First-principles data

[DFT-HSE06] hexagonal Au3Al in P63/mmc, #194: formation energy = -0.21 eV per atom
[DFT-PBEsol] NaPS in P21/m: formation energy = -0.58 eV per atom
[DFT-r2SCAN] hexagonal WRh3 in P63/mmc, #194: formation energy = -0.28 eV per atom
[LAK] hexagonal AuCuGa2O4 in P-6m2, #187: formation energy = -1.56 eV per atom
[PET-OMAD-S (machine-learned potential)] monoclinic CaY3Pt4Zn2 in C2, #5: formation energy = -0.99 eV per atom
[SOGGA11] tetragonal MgLaCuGa2 in I-4m2, #119: formation energy = -0.47 eV per atom
[DFT-PBEsol] trigonal In2GaAs3 in P3m1, #156: formation energy = -0.21 eV per atom
[SevenNet-l3i5 (machine-learned potential)] orthorhombic HHgOF in Pnma, #62: formation energy = -1.00 eV per atom
[DFT-HSE06] hexagonal NbSiC2 in P63mc, #186 (remark: doubtful: it includes the strain energy of another functional's geometry): formation energy = 0.11 eV per atom
[BLYP] TaW2 in Cmmm (remark: doubtful: it includes the strain energy of another functional's geometry): formation energy = -0.07 eV per atom
[r2SCAN+D3(BJ)-ATM] orthorhombic RbAuO2 in Cmcm, #63: formation energy = -0.90 eV per atom
[rVV10] monoclinic Ni2GeO6 in C2/m, #12: formation energy = -1.10 eV per atom